Simulation summary

| Compound | Case | Functional | Remark | Result |
|---|---|---|---|---|
| Si(110), with one H on each top Si atom | etch step (*Si)(*SiH)2Si• + SF6(g) → (*Si)(*SiH)2SiF + SF5(g) (the dangling bond taking F from SF6), 1.25 nm² cell | transition-state theory on HSE06-D3(BJ)//r²SCAN+rVV10 | this method missed its lab check on barriers; semilocal DFT tends to lower or remove radicals' barriers | base-10 logarithm of the reaction rate in s⁻¹ per unoccupied site, starting from the gaseous reactant at 1 Torr and 25 °C -2.5; base-10 logarithm of the reaction rate in s⁻¹ per unoccupied site, starting from the gaseous reactant at 1 Torr and 250 °C 0.2; base-10 logarithm of the reaction rate in s⁻¹ per unoccupied site, starting from the gaseous reactant at 1 Torr and 600 °C 1.8; log base 10 of the per-second reaction rate constant of the adsorbed species at 25 °C 5.3; log base 10 of the per-second reaction rate constant of the adsorbed species at 250 °C 8.8 |
| α-cristobalite SiO2(101) with an F coverage of 4.9 nm⁻² | ligand transfer F* + HfCl4 → Cl* + HfFCl3, which hands Cl to a top Si atom (originally bonded to 3 O and 1 F), 1.63 nm² surface cell | transition-state theory on r²SCAN+rVV10 | this method missed its lab check on barriers; a higher saddle may lie on the way | log10 of the rate per vacant site in s⁻¹ for barrier crossing from the gas phase, 1 Torr and 150 °C -7.0; log10 of the rate per vacant site in s⁻¹ for barrier crossing from the gas phase, 1 Torr and 250 °C -5.7; log10 of the rate per vacant site in s⁻¹ for barrier crossing from the gas phase, 1 Torr and 350 °C -4.7; log10 of the kinetic constant in s⁻¹ for the adsorbed molecule passing over the barrier at 150 °C 0.1; log10 of the kinetic constant in s⁻¹ for the adsorbed molecule passing over the barrier at 250 °C 2.3; log10 of the kinetic constant in s⁻¹ for the adsorbed molecule passing over the barrier at 350 °C 3.8 |
| pristine AlN(10-10) | reaction AsH3(g) → AsH2* + H* (dissociative adsorption; AsH2 goes to the Al atom and H to the N atom) at two bonded surface atoms (bare Al and bare N), 1.23 nm² supercell | transition-state theory on r²SCAN+rVV10 | this method missed its lab check on barriers | base-10 logarithm of the forward reaction rate (s⁻¹ per vacant site) for the gaseous reactant at 1 Torr and 1100 °C 4.2; base-10 logarithm of the forward reaction rate (s⁻¹ per vacant site) for the gaseous reactant at 1 Torr and 1350 °C 4.3; base-10 logarithm of the forward reaction rate (s⁻¹ per vacant site) for the gaseous reactant at 1 Torr and 1600 °C 4.3; base-10 log of the elementary-step rate constant, in s⁻¹, from the adsorbed initial state at 1100 °C 11.1; base-10 log of the elementary-step rate constant, in s⁻¹, from the adsorbed initial state at 1350 °C 11.5; base-10 log of the elementary-step rate constant, in s⁻¹, from the adsorbed initial state at 1600 °C 11.9 |
| bixbyite In2O3(111) ALD starting surface with 3.4 bridging hydroxyls (OH) per nm² | reaction OH* + N2H4 → NHNH2* + H2O (surface group's replacement), 1.78 nm² surface cell | transition-state theory on RPBE//r²SCAN+rVV10 | not checked against measurements; the barrier may be largely the molecule's release from another site | log₁₀ of the rate of crossing the barrier from the gas, per free site, in s⁻¹, at p = 1 Torr and T = 300 °C -0.9; log₁₀ of the rate of crossing the barrier from the gas, per free site, in s⁻¹, at p = 1 Torr and T = 400 °C -0.5; log10[k(100 °C)/s⁻¹], starting from the adsorbed state 4.0; log10[k(200 °C)/s⁻¹], starting from the adsorbed state 6.0; log10[k(300 °C)/s⁻¹], starting from the adsorbed state 7.3; log10[k(400 °C)/s⁻¹], starting from the adsorbed state 8.3 |
| bare Ti-terminated TiN(111) | etch step CHF3(g) → CHF2 (on 3 Ti) + F (on 3 Ti) (CHF3 breaking its C-F bond), 0.93 nm² surface cell | transition-state theory on r²SCAN+rVV10 | not checked against measurements; r2SCAN+rVV10's magnetism here may be an artefact | log10 of the rate per vacant site in s⁻¹ for barrier crossing from the gas phase, 1 Torr and 25 °C -1.3; log10 of the rate per vacant site in s⁻¹ for barrier crossing from the gas phase, 1 Torr and 250 °C 0.5; log10 of the rate per vacant site in s⁻¹ for barrier crossing from the gas phase, 1 Torr and 600 °C 1.7; log10 of the kinetic constant in s⁻¹ for the adsorbed molecule passing over the barrier at 25 °C 5.3; log10 of the kinetic constant in s⁻¹ for the adsorbed molecule passing over the barrier at 250 °C 8.6; log10 of the kinetic constant in s⁻¹ for the adsorbed molecule passing over the barrier at 600 °C 10.3 |
| clean Ge(001)-2×1 | reaction Si2H6(g) → Si2H5* + H* (dissociative adsorption; Si2H5 goes to the P atom and H to the Ge atom) at the two atoms of one dimer (bare Ge and bare P), 2.56 nm² cell | transition-state theory on HSE06-D3(BJ)//r²SCAN+rVV10 | r2SCAN+rVV10 missed its lab check on barriers; its electronic state is in doubt | log₁₀ of the rate of crossing the barrier from the gas, per free site, in s⁻¹, at p = 1 Torr and T = 300 °C 3.4; log₁₀ of the rate of crossing the barrier from the gas, per free site, in s⁻¹, at p = 1 Torr and T = 400 °C 3.1; log₁₀ of the rate of crossing the barrier from the gas, per free site, in s⁻¹, at p = 1 Torr and T = 500 °C 2.9; log10[k(300 °C)/s⁻¹], starting from the adsorbed state 8.4; log10[k(400 °C)/s⁻¹], starting from the adsorbed state 8.9; log10[k(500 °C)/s⁻¹], starting from the adsorbed state 9.3 |
| bixbyite Y2O3(111) ALD starting surface with 3.1 bridging hydroxyls (OH) per nm² | reaction O-Y(C5H5)2* + H2O → O-Y(C5H5)(OH)* + CpH (co-reactant's ligand exchange; following O-H* + YCp3 → O-Y(C5H5)2* + CpH; the grafted Y is bonded to one O and one OH of the surface), 1.94 nm² surface cell | transition-state theory on r²SCAN+rVV10 | this method missed its lab check on barriers; the barrier may be largely the molecule's release from another site; the products lie above the transition state | log₁₀ of the rate of crossing the barrier from the gas, per free site, in s⁻¹, at p = 1 Torr and T = 300 °C 2.6; log₁₀ of the rate of crossing the barrier from the gas, per free site, in s⁻¹, at p = 1 Torr and T = 400 °C 2.6; log10[k(100 °C)/s⁻¹], starting from the adsorbed state -1.5; log10[k(200 °C)/s⁻¹], starting from the adsorbed state 1.5; log10[k(300 °C)/s⁻¹], starting from the adsorbed state 3.5; log10[k(400 °C)/s⁻¹], starting from the adsorbed state 4.9 |
| H-covered InP(001)-2×2 | reaction GaCl3(g) + H* → GaCl2* + HCl(g) (exchange with a surface group; the molecule's Cl atom bonds to the surface group's H atom, and the rest of the molecule stays on the surface) at a surface P atom, each dimer carrying one hydrogen atom, supercell area 1.39 nm² | transition-state theory on r²SCAN+rVV10 | not checked against measurements; the products lie above the transition state; the saddle may be that of another motion | log₁₀ of the rate of crossing the barrier from the gas, per free site, in s⁻¹, at p = 1 Torr and T = 550 °C 1.8; log₁₀ of the rate of crossing the barrier from the gas, per free site, in s⁻¹, at p = 1 Torr and T = 700 °C 2.0; log10[k(400 °C)/s⁻¹], starting from the adsorbed state -0.7; log10[k(550 °C)/s⁻¹], starting from the adsorbed state 1.9; log10[k(700 °C)/s⁻¹], starting from the adsorbed state 3.7 |
| adsorbate-free In0.5Ga0.5As(110) | etch step *GaCl + HCl(g) → *GaCl-Cl + H (on 1 As), where Cl is shared with In (HCl splitting its H-Cl bond; once the site has reacted with 1 HCl), 1.46 nm² surface cell | transition-state theory on RPBE//r²SCAN+rVV10 | not checked against measurements; a barrierless path may exist; the alloy is an ordered stand-in; the molecule first splits at other atoms | base-10 logarithm of the reaction rate in s⁻¹ per unoccupied site, starting from the gaseous reactant at 1 Torr and 600 °C 1.5; log10 of the barrier-crossing rate constant in s⁻¹, from an intermediate, at 25 °C 3.5; log10 of the barrier-crossing rate constant in s⁻¹, from an intermediate, at 250 °C 7.4; log10 of the barrier-crossing rate constant in s⁻¹, from an intermediate, at 600 °C 9.5 |
| hydroxylated m-ZrO2(001) surface with 7.5 nm⁻² of bridging OH | reaction O-Ti(NMe2)3* + H2O → O-Ti(NMe2)2(OH)* + HNMe2 (co-reactant's ligand exchange; following O-H* + Ti(NMe2)4 → O-Ti(NMe2)3* + HNMe2; the grafted Ti is bonded to two O and one OH of the surface), 1.07 nm² supercell | transition-state theory on HSE06-D3(BJ)//r²SCAN+rVV10 | r2SCAN+rVV10 missed its lab check on barriers; a higher saddle may lie on the way; a lower path may exist; the barrier may be largely the molecule's release from another site | base-10 logarithm of the forward reaction rate (s⁻¹ per vacant site) for the gaseous reactant at 1 Torr and 100 °C -11.9; base-10 logarithm of the forward reaction rate (s⁻¹ per vacant site) for the gaseous reactant at 1 Torr and 200 °C -9.0; base-10 logarithm of the forward reaction rate (s⁻¹ per vacant site) for the gaseous reactant at 1 Torr and 300 °C -7.0; base-10 logarithm of the forward reaction rate (s⁻¹ per vacant site) for the gaseous reactant at 1 Torr and 400 °C -5.6; base-10 log of the elementary-step rate constant, in s⁻¹, from the adsorbed initial state at 100 °C -10.7; base-10 log of the elementary-step rate constant, in s⁻¹, from the adsorbed initial state at 200 °C -5.7 |
| hydroxylated α-phase Al2O3(0001) at 5.1 terminal plus 5.1 bridging OH per nm² | reaction O-H* + ZrCl4 → O-ZrCl3* + HCl (first ligand exchange), 1.37 nm² supercell | transition-state theory on rev-vdW-DF2//r²SCAN+rVV10 | r2SCAN+rVV10 missed its lab check on barriers; the products lie above the transition state | base-10 logarithm of the forward reaction rate (s⁻¹ per vacant site) for the gaseous reactant at 1 Torr and 400 °C 3.0 |
| H-covered Ge(111) with one adatom bound to each topmost Ge | etch step Br2(g) → Br (on a further Ge) + Br (on a further Ge), with the surface's Ge-Ge and Ge-Ge parted, and Ge-H formed (the first reaction of Br2 near the Ge-Ge back bond of (*Ge)GeBr3), 1.25 nm² surface cell | transition-state theory on HSE06-D3(BJ)//r²SCAN+rVV10 | r2SCAN+rVV10 missed its lab check on barriers; a lower path may exist; another bond may react more easily | base-10 logarithm of the reaction rate in s⁻¹ per unoccupied site, starting from the gaseous reactant at 1 Torr and 25 °C -7.0; base-10 logarithm of the reaction rate in s⁻¹ per unoccupied site, starting from the gaseous reactant at 1 Torr and 250 °C -3.2; base-10 logarithm of the reaction rate in s⁻¹ per unoccupied site, starting from the gaseous reactant at 1 Torr and 600 °C -1.1; log base 10 of the per-second reaction rate constant of the adsorbed species at 25 °C -4.0; log base 10 of the per-second reaction rate constant of the adsorbed species at 250 °C 2.9; log base 10 of the per-second reaction rate constant of the adsorbed species at 600 °C 6.6 |
| (0001)-oriented β-Si3N4 covered by NH2 and NH species at respective areal densities of 6.0 and 6.0 per nm² | etch step (*N)2(*NH)Si(CF3) + HF(g) → (*N)2(*NH)SiF + CHF3(g) (HF replacing CF3), 1.50 nm² surface cell | transition-state theory on r²SCAN+rVV10 | this method missed its lab check on barriers; a higher saddle may lie on the way; a lower path may exist | base-10 logarithm of the reaction rate in s⁻¹ per unoccupied site, starting from the gaseous reactant at 1 Torr and 250 °C -14.2; base-10 logarithm of the reaction rate in s⁻¹ per unoccupied site, starting from the gaseous reactant at 1 Torr and 600 °C -6.8; log base 10 of the per-second reaction rate constant of the adsorbed species at 25 °C -30.6; log base 10 of the per-second reaction rate constant of the adsorbed species at 250 °C -11.3; log base 10 of the per-second reaction rate constant of the adsorbed species at 600 °C -1.0 |
| β-Ga2O3(010), hydroxylated, terminal OH 5.8 nm⁻², bridging OH 5.8 nm⁻² | reaction O-Sn(iPr)(NMe2)2* + H2O → O-Sn(iPr)(NMe2)(OH)* + HNMe2 (co-reactant's ligand exchange; following O-H* + Sn(iPr)(NMe2)3 → O-Sn(iPr)(NMe2)2* + HNMe2; the grafted Sn is bonded to one O and two OH of the surface), 1.37 nm² surface cell | transition-state theory on RPBE//r²SCAN+rVV10 | r2SCAN+rVV10 missed its lab check on barriers; a barrierless path may exist; a higher saddle may lie on the way; the barrier may be largely the molecule's release from another site; the reference surface relaxed to a lower form | log₁₀ of the rate of crossing the barrier from the gas, per free site, in s⁻¹, at p = 1 Torr and T = 100 °C 3.5; log₁₀ of the rate of crossing the barrier from the gas, per free site, in s⁻¹, at p = 1 Torr and T = 200 °C 3.0; log₁₀ of the rate of crossing the barrier from the gas, per free site, in s⁻¹, at p = 1 Torr and T = 300 °C 2.6; log₁₀ of the rate of crossing the barrier from the gas, per free site, in s⁻¹, at p = 1 Torr and T = 400 °C 2.4 |
| adsorbate-free, SrO-terminated (001) slab of tetragonal SrTiO3 | etch step CCl4(g) → CCl3 (on 1 Sr) + Cl (on 2 Sr), where the CCl3 is held only through its Cl, with no bond from its C to the surface (CCl4 breaking its C-Cl bond), 1.21 nm² surface cell | transition-state theory on rev-vdW-DF2//r²SCAN+rVV10 | not checked against measurements; a structure isn't fully relaxed; the path was followed in a higher electronic state | log10 of the rate per vacant site in s⁻¹ for barrier crossing from the gas phase, 1 Torr and 25 °C -5.8; log10 of the rate per vacant site in s⁻¹ for barrier crossing from the gas phase, 1 Torr and 250 °C -2.2; log10 of the rate per vacant site in s⁻¹ for barrier crossing from the gas phase, 1 Torr and 600 °C -0.2; log10 of the kinetic constant in s⁻¹ for the adsorbed molecule passing over the barrier at 25 °C -4.6; log10 of the kinetic constant in s⁻¹ for the adsorbed molecule passing over the barrier at 250 °C 3.1; log10 of the kinetic constant in s⁻¹ for the adsorbed molecule passing over the barrier at 600 °C 7.3 |
| θ-TaN(0001) terminated by a full layer of NH at the sites of the next N layer | reaction N-Ta(NMe2)4* + N → N-Ta(NMe2)3(NMeCH2)* + NH (hydrogen abstraction by a radical; following N-H* + Ta(NMe2)5 → N-Ta(NMe2)4* + HNMe2; the grafted Ta is bonded to one N of the surface), 0.89 nm² surface cell | transition-state theory on r²SCAN+rVV10 | not checked against measurements; its electronic state is in doubt | log₁₀ of the rate of crossing the barrier from the gas, per free site, in s⁻¹, at p = 1 Torr and T = 100 °C 2.3; log₁₀ of the rate of crossing the barrier from the gas, per free site, in s⁻¹, at p = 1 Torr and T = 200 °C 2.8; log₁₀ of the rate of crossing the barrier from the gas, per free site, in s⁻¹, at p = 1 Torr and T = 300 °C 3.2; log₁₀ of the rate of crossing the barrier from the gas, per free site, in s⁻¹, at p = 1 Torr and T = 400 °C 3.5 |